Computed values

crystal  system  method  remark  result
β-MoSi₂  point defect Bᵢ  DD-RSH-CAM  an unsure finite-size correction; a lower state may be missing; a charge may not be stable; this method missed its lab check on levels  zero-phonon line for hole capture in charge state +2 0.20 eV; Franck-Condon shift dFC for capture of a hole by a center of charge +2 0.08 eV
Σ13 (001) twist grain boundary in fcc Rh  -  r2SCAN  -  distance from the center of the largest interstitial hole to the nearest nucleus 2.09 angstrom
clean (0001) surface of ruthenium  etch step SF6(g) → 3 F (each on 1 Ru) + SF3 (near the surface, with no covalent bond to it), where the SF3 is held as a cation (SF6 breaking its S-F bond), 1.01 nm² cell  rev-vdW-DF2//r2SCAN+rVV10  not checked against measurements  binding energy of the reactant on the surface before reaction (negative if bound) -0.18 eV; ΔE from the separated reactants to the product -2.80 eV
the aqueous equilibrium [Ga(H2O)6]³⁺ + N2H4 ⇌ [Ga(N2H5)(OH)(H2O)4]³⁺ + H2O  ligand, in any protonation state: hydrazine  r2SCAN-D4/SMD//B3LYP-D4 with 12 explicit outer waters  the same calculation in ωB97M-V/SMD missed its lab check; the method's mean absolute error on like measurements is 1.9 log units  log10 of the association constant at 25 °C 0.9
hydroxylated rutile SnO2(110), with 4.7 terminal OH and 4.7 bridging OH per nm²  butanethiol adsorbed, 1.29 nm² cell, gas at 10 Pa  transition-state theory on r2SCAN+rVV10  not checked against measurements; sensitive to the slab's thickness  common logarithm of the fraction of sites occupied by the intact molecule at equilibrium at 250 °C, disregarding reactions -7.4
the reaction Al(CH3CH(CH2)CH3)3(g) + RuO4(g) → RuAl(s) + 3/2 CH3CH(CH3)CH3(g) + 3/2 CH3C(CH2)CH3(g) + 2 O2(g)  -  r2SCAN+rVV10//rev-vdW-DF2  this method missed its lab check, putting depositions too far uphill  electronic energy change of the reaction, ΔE 1.36 eV; reaction free energy at 200 °C with each gas at 1 bar -0.91 eV; reaction free energy at 300 °C with each gas at 1 bar -1.36 eV; reaction free energy at 400 °C with each gas at 1 bar -1.80 eV
gas-phase dissociation GaBr3(NHMe2) → GaBr2(NHMe2) + Br  -  B2GP-PLYP-D3(BJ)//ωB97X-D3(BJ)  not checked against measurements  energy required to break the bond at T = 0 K 3.93 eV
free-standing (001) slab of polar orthorhombic (Pca21) ZrO₂ with 6 cation layers  polar axis c, 1×2 cell, with 3 × (OH⁻ added on the positive face and H⁺ added on the negative face) per 53 Å² cell  HSE06 on r2SCAN+rVV10 geometries  not checked against measurements; includes the effect of the field from its faces' net charge; rough, as the bare film leaves this phase  total-energy change per pair of compensating surface charges, relative to the bare film, with H₂O consumed (negative if favored) -1.578 eV